Task: estimate the RPBE on r2SCAN geometries result for one impact of a neutral 25 eV He atom on clean W(100) (incident along the normal, on a line that passes 0.53 Å from W at the top and 1.73 Å from W 1.5 Å below the top, slab at 0 K, at the moment of the greatest force on the projectile) (remark: not checked against measurements; one trajectory, not a mean).
Answer: potential energy referenced to the undisturbed surface and a distant projectile 19.50 eV

Task: estimate the RPBE on r2SCAN geometries result for one impact of a neutral 15 eV Ar atom on clean Si(100) (p(2×2), buckled dimers) (incident along the normal, aimed at a point 0.1 Å from the middle of the widest gap between the top atoms, on a line that passes 2.00 Å from Si 1.4 Å below the top and 0.10 Å from Si 2.7 Å below the top, slab at 0 K, at the moment of the greatest force on the projectile) (remark: not checked against measurements; one trajectory, not a mean).
Answer: potential energy referenced to the undisturbed surface and a distant projectile 9.72 eV